Within RPBE//rev-vdW-DF2, the reaction Rh(Me-amd)(CO)2* → Rh(CO)2* + Me-amd* on Si-terminated MnP-type RhSi(011) (axes b < a < c) (Me-amd: N,N'-dimethylacetamidinate) (remark: this method puts whole depositions too far uphill) is found to have an energy change of the surface reaction, each species adsorbed on its own of -0.99 eV.
one Ru adatom on the Ti(0001) surface biaxially compressed by 3% was studied in r2SCAN+rVV10 (remark: not checked against measurements; probably depends on the cell's size; the clean slab's structure differs between functionals), where its adatom migration barrier for hopping in the most favorable direction equals 0.242 eV.
Within scalar-relativistic ωB97M-V, the Mg + Rh system (two neutral atoms in free space) (zero of energy at infinitely separated atoms, lowest electronic state obtained) (remark: not checked against measurements) is found to have an interaction energy at a separation of 0.5 Å of 1042.4 eV, an interaction energy at a separation of 0.6 Å of 588.3 eV, an interaction energy at a separation of 0.7 Å of 355.2 eV, an interaction energy at a separation of 0.8 Å of 222.6 eV, an interaction energy at a separation of 0.9 Å of 141.9 eV and an interaction energy at a separation of 1 Å of 90.22 eV.
Interstitial F at the I1 stacking fault on (0001) in Ru (space group P63/mmc) was studied in r²SCAN, where its Bader charge on F at the most stable fault site equals -0.70 e, its nearest-neighbor distance of F at the most stable fault site equals 1.981 Å, its fluorine Bader net charge away from the fault (bulk-like site) equals -0.69 e, its distance between F and its closest neighboring atom, far from the fault equals 1.932 Å and its ΔV_rel at a site remote from the fault plane equals 13.5 Å3.
Within GGA-PBEsol, the Na-Li-Sn compound NaLi5Sn4 (space group R3m) (at the r2SCAN equilibrium geometry) is found to have a ρ₀λ product along a (constant mean free path approximation) of 35.6 ×10⁻¹⁶ Ω m², a c-axis ρ₀λ figure of merit in the constant-mean-free-path approximation of 35.1 ×10⁻¹⁶ Ω m² and a ρ_0λ from the directionally averaged conductivity in the constant-mean-free-path approximation of 35.5 ×10⁻¹⁶ Ω m².
Within r²SCAN, an H atom (of a hydroxyl; nearest O at 0.976 and 2.04 Å; its O has In at 2.15 Å (which has 6 O), In at 2.23 Å (5 O), In at 2.43 Å (5 O)) at interstitial H (charge -1; as a hydroxyl; nearest metals In at 2.6 Å, In at 2.6 Å, Zn at 2.7 Å, In at 2.7 Å and Zn at 2.7 Å) in a-In-Zn-O (cation ratio In:Zn = 1:1) (remark: such values missed their lab check, which had only other elements; a learned potential made the glass; the structure isn't a minimum in HSE06; it may ionize in a larger cell; metals trap two of the electrons, and in HSE06 such forms are almost never as stable as charge +1; includes a lasting rearrangement of the glass) is found to have a ²H NMR quadrupolar coupling parameter C_Q of 0.266 MHz and a quadrupolar asymmetry parameter η_Q of 0.04.
the reaction SiH3N(C(CH3)(NCH3))(CH3)* → Me-amd* + SiH3* on Co/Si-terminated CoSi(100) (Me-amd: N,N'-dimethylacetamidinate) was studied in optB88-vdW//rev-vdW-DF2 (remark: not checked against measurements), where its energy change of the surface reaction, each species adsorbed on its own equals -0.29 eV.
Within rev-vdW-DF2, Co(CO)2 adsorbed on CoAl(110) exposing both Al and Co atoms is found to have a d_min(Co_ads-Co_surf) of 2.23 Å, a shortest adsorbate-to-substrate Co–Al bond distance of 2.67 Å, a shortest adsorbate-to-substrate C–Co bond distance of 1.81 Å, a shortest adsorbate-to-substrate C–Al bond distance of 2.48 Å, a d_Co–C of the adsorbed species of 1.89 Å and a maximum C–O bond distance in the adsorbate of 1.25 Å.